Calculated properties

Formula & System & Theory & Remark & Result \\
\hline
(101) surface of α-cristobalite SiO2 at a coverage of 4.9 NH2 nm⁻² & reaction N-H* + Hf(MeCp)2Me(OMe) → N-Hf(MeCp)2(OMe)* + CH4 (Hf(MeCp)2Me(OMe) = methoxo(methyl)bis(methylcyclopentadienyl)hafnium), at a gas pressure of 10 Pa, in a 1.63 nm² simulation cell & transition-state theory on optB88-vdW//r2SCAN+rVV10 & r2SCAN+rVV10 missed its lab check on sticking probabilities; the slab has a lower form; the surface is metastable, as it has a lower form; with estimated vibrations & log k (base 10, k in s⁻¹) for the surface reaction from the adsorbed state at 250 °C -2.2 \\
hydroxylated monoclinic HfO2(-111) surface with 2.3 terminal and 2.3 bridging OH groups per nm² & reaction O-H* + MoO2Cl2 → O-MoO2Cl* + HCl at a full inhibitor layer of butanethiol (bound by BuSH + OH* → C4H9S* + H2O; 3.8 per nm²), at a gas pressure of 10 Pa, in a 1.31 nm² simulation cell & transition-state theory on HSE06-D3(BJ)//r2SCAN+rVV10 & not checked against measurements; from a constrained structure, not a true saddle; the inhibitors move aside, over an unknown barrier; the products lie above the transition state; with estimated vibrations & log k (base 10, k in s⁻¹) for the surface reaction from the adsorbed state at 400 °C 2.2 \\
bare Cu(111) & reaction MoO2Cl2 → MoO2Cl* + Cl* at a full inhibitor layer of acetic acid (bound by AcOH → C2H3O2* + ½ H2; 6.7 per nm²), less one molecule per cell,, 1.48 nm² cell, gas at 10 Pa & transition-state theory on rev-vdW-DF2//r2SCAN+rVV10 & not checked against measurements; a small barrier may precede the bound state; from a constrained structure, not a true saddle; the inhibitors move aside, over an unknown barrier; the top is only an upper limit; the top may be a constrained point on the way into the layer; with estimated vibrations & log k (base 10, k in s⁻¹) for the surface reaction from the adsorbed state at 400 °C 6.6; log10 of the forward turnover frequency in s⁻¹ at 400 °C, neglecting the reverse reaction -0.3 \\
clean W(110) surface & reaction HfCp(OMe)3 → Hf(C5H5)(OMe)2* + OMe* (HfCp(OMe)3 = (cyclopentadienyl)trimethoxohafnium) at a full inhibitor layer of acetic acid (bound by AcOH → C2H3O2* + ½ H2; 7.4 per nm²), less one molecule per cell,, at a gas pressure of 10 Pa, in a 1.48 nm² simulation cell & transition-state theory on rev-vdW-DF2//r2SCAN+rVV10 & not checked against measurements; from a constrained structure, not a true saddle; the inhibitors move aside, over an unknown barrier; with estimated vibrations & log k (base 10, k in s⁻¹) for the surface reaction from the adsorbed state at 250 °C -28.4 \\
amorphous MoO3 with 4.1 OH per nm² (a model of molybdenum's native oxide), carrying the product of O-H* + Ru(tmm)(CO)3 → O-Ru(CO)3(tmm·H)* & reaction Ru(CO)3(tmm·H)* + H2 → RuH(CO)3(tmm·H)* + H* (with that H on an atom that held the fragment), 1.46 nm² cell, gas at 10 Pa & transition-state theory on optB88-vdW//r2SCAN+rVV10 & not checked against measurements; a lower path may exist; one patch of a glass that a learned potential made; the path was followed in a higher electronic state; with estimated vibrations & log k (base 10, k in s⁻¹) for the surface reaction from the adsorbed state at 250 °C -7.9 \\
bare TiN(100) & reaction Ru(cymene)(chd) → Ru(chd)* + cymene* (Ru(cymene)(chd) = (1,3-cyclohexadiene)(p-cymene)ruthenium) at a full inhibitor layer of butanethiol (bound by BuSH → C4H9S* + ½ H2; 5.6 per nm²), 1.78 nm² cell, gas at 10 Pa & transition-state theory on rev-vdW-DF2//r2SCAN+rVV10 & not checked against measurements; a structure isn't fully relaxed; a surface atom is drawn up, over an unknown barrier; from a constrained structure, not a true saddle; its electronic state is in doubt; the reference layer relaxed to a lower form; the top may be a constrained point on the way into the layer; with estimated vibrations & log k (base 10, k in s⁻¹) for the surface reaction from the adsorbed state at 250 °C -72.2 \\
clean Ru(0001) surface & reaction [C3H5O]* + Ru(tmm)(CO)3 → [C3H5O]Ru(tmm)(CO)2* + CO (Ru(tmm)(CO)3 = tricarbonyl(trimethylenemethane)ruthenium) at a full inhibitor layer of acetone (bound by acetone → C3H5O* + ½ H2; 4.4 per nm²), less one molecule per cell,, at a gas pressure of 10 Pa, in a 1.57 nm² simulation cell & transition-state theory on optB88-vdW//r2SCAN+rVV10 & not checked against measurements; a lower path may exist; from a constrained structure, not a true saddle; the top may be a constrained point on the way into the layer; with estimated vibrations & log k (base 10, k in s⁻¹) for the surface reaction from the adsorbed state at 250 °C 8.1 \\
a-Si2N2O with NH2, OH and NH surface densities of 1.7, 3.4 and 3.4 nm⁻² & reaction N-H* + Ru(PhEt)(Et-chd) → N-Ru(PhEt)(Et-chd·H)* (Ru(PhEt)(Et-chd) = (1-ethyl-1,4-cyclohexadiene)(ethylbenzene)ruthenium), at a gas pressure of 10 Pa, in a 1.18 nm² simulation cell & transition-state theory on rev-vdW-DF2//r2SCAN+rVV10 & this method missed its lab check on sticking probabilities; a lower path may exist; its edge-sharing tetrahedra may be unusually reactive; one patch of a glass that a learned potential made; the slab has a lower form; with estimated vibrations & log k (base 10, k in s⁻¹) for the surface reaction from the adsorbed state at 250 °C -4.6 \\